First-principles data

## SrAgTeCl in P4/nmm, no. 129
PBEsol results
hole mass (harmonic mean over directions): 0.467 m_e
shear modulus (Hill average): 11.02 GPa
Young's modulus (Hill average): 30.32 GPa
elastic constant C11: 77.41 GPa
elastic constant C12: 25.56 GPa

## MgLaNO in Pmc2$_{1}$, no. 26
HSE06 results
remark: doubtful
hole mass (harmonic mean over directions): 0.877 m_e

## HfZr$_{3}$O$_{8}$ (hafnium zirconium oxide) in C222, no. 21
SCAN+rVV10 results
remark: doubtful
hole mass (harmonic mean over directions): 1.886 m_e

## Fr$_{2}$ZnH$_{4}$ (francium zinc hydride) in I4/mmm, no. 139
SOGGA results
remark: doubtful
hole mass (harmonic mean over directions): 0.750 m_e

## Na$_{2}$HgTe$_{2}$ (sodium mercury telluride) in I4/mmm, no. 139
N12 results
remark: doubtful
hole mass (harmonic mean over directions): 0.789 m_e

## SrAg$_{2}$SiS$_{3}$Se in P1, no. 1
LDA results
hole mass (harmonic mean over directions): 0.351 m_e

## CsLiS (cesium lithium sulfide) in P-6m2, no. 187
LDA results
remark: doubtful
hole mass (harmonic mean over directions): 1.392 m_e

## YBiO$_{4}$ (yttrium bismuth oxide) in I4$_{1}$/amd, no. 141
PBEsol results
remark: doubtful
hole mass (harmonic mean over directions): 1.552 m_e

## K$_{3}$SeO$_{4}$H in P-43m, no. 215
PBEsol results
hole mass (harmonic mean over directions): 1.838 m_e
shear modulus (Hill average): 14.28 GPa
Young's modulus (Hill average): 36.29 GPa
elastic constant C11: 41.00 GPa
elastic constant C12: 19.05 GPa

## Sc$_{2}$TaNbO$_{8}$ (scandium tantalum niobium oxide) in C2, no. 5
PBEsol results
remark: doubtful
hole mass (harmonic mean over directions): 2.199 m_e

## BeZn$_{3}$S$_{2}$Se$_{2}$ in Pm, no. 6
PBEsol results
hole mass (harmonic mean over directions): 0.368 m_e
shear modulus (Hill average): 34.81 GPa
Young's modulus (Hill average): 90.12 GPa
Poisson's ratio (Hill average): 0.295
longitudinal speed of sound in a polycrystal: 5.111 km/s

## Sr$_{2}$Sc$_{2}$O$_{5}$ (strontium scandium oxide) in C2/m, no. 12
r2SCAN results
hole mass (harmonic mean over directions): 1.457 m_e

## FrRb$_{3}$I$_{4}$ (francium rubidium iodide) in Cmmm, no. 65
TASK results
remark: doubtful
hole mass (harmonic mean over directions): 1.654 m_e

## Ga2AlNAs2 in I-4m2
r2SCAN results
hole mass (harmonic mean over directions): 0.152 m_e

## Na$_{2}$In$_{4}$ICl$_{5}$ in C2/m, no. 12
PBEsol results
remark: doubtful
hole mass (harmonic mean over directions): 0.739 m_e

## AgHI$_{2}$ in I4/mcm, no. 140
WC results
remark: doubtful
hole mass (harmonic mean over directions): 1.189 m_e

## SrZrAs2O8 in C2/m
PBEsol results
remark: doubtful
hole mass (harmonic mean over directions): 4.244 m_e

## BaCaTiSnO6 in F-43m
PBEsol results
remark: doubtful
hole mass (harmonic mean over directions): 1.096 m_e

## CaMg$_{2}$Te$_{3}$ (calcium magnesium telluride) in Immm, no. 71
PBEsol results
hole mass (harmonic mean over directions): 0.307 m_e
shear modulus (Hill average): 27.94 GPa
Young's modulus (Hill average): 69.71 GPa
Poisson's ratio (Hill average): 0.248
longitudinal speed of sound in a polycrystal: 4.197 km/s

## Bi$_{2}$Si$_{2}$O$_{7}$ in C2/m, no. 12
PBEsol+D3(BJ) results
hole mass (harmonic mean over directions): 0.920 m_e

## MgCd$_{2}$ZnSe$_{4}$ (magnesium cadmium zinc selenide) in R3m, no. 160
rMGGAC results
hole mass (harmonic mean over directions): 0.485 m_e

## Li$_{2}$HfI$_{6}$ (lithium hafnium iodide) in R-3, no. 148
r2SCAN results
hole mass (harmonic mean over directions): 0.709 m_e

## CuMg$_{2}$AlS$_{4}$ (copper magnesium aluminum sulfide) in I-4, no. 82
PBEsol results
remark: doubtful
hole mass (harmonic mean over directions): 0.951 m_e

## BaCaOsO$_{6}$ (barium calcium osmium oxide) in P3, no. 143
r²SCAN+D3(BJ)-ATM results
remark: doubtful
hole mass (harmonic mean over directions): 2.434 m_e

## InGa$_{2}$Al$_{2}$P$_{5}$ (indium gallium aluminum phosphide) in R3m, no. 160
optB88-vdW results
hole mass (harmonic mean over directions): 0.304 m_e

## MgTiF$_{6}$ (magnesium titanium fluoride) in Fm-3m, no. 225
r2SCAN results
remark: doubtful
hole mass (harmonic mean over directions): 3.053 m_e

## lithium aluminum diselenide (LiAlSe2) in #140
r2SCAN results
hole mass (harmonic mean over directions): 0.728 m_e

## CdZn$_{4}$S$_{4}$Se in I-4m2, no. 119
PBEsol results
hole mass (harmonic mean over directions): 0.322 m_e
shear modulus (Hill average): 28.82 GPa
Young's modulus (Hill average): 76.30 GPa
elastic constant C11: 118.5 GPa
elastic constant C12: 36.11 GPa

## RbNaCaH$_{4}$ (rubidium sodium calcium hydride) in I4mm, no. 107
BLYP results
hole mass (harmonic mean over directions): 2.128 m_e

## AgTlSnCl$_{6}$ (silver thallium tin chloride) in P312, no. 149
PBEsol results
hole mass (harmonic mean over directions): 1.512 m_e
shear modulus (Hill average): 5.08 GPa
Young's modulus (Hill average): 13.93 GPa
elastic constant C11: 32.11 GPa
elastic constant C12: 21.85 GPa
elastic constant C13: 13.21 GPa

## La$_{2}$CF$_{2}$ in P-3m1, no. 164
PBEsol+SOC results
hole mass (harmonic mean over directions): 2.201 m_e

## BaAu$_{2}$SiSe$_{4}$ in I222, no. 23
PBEsol+D3 results
hole mass (harmonic mean over directions): 0.498 m_e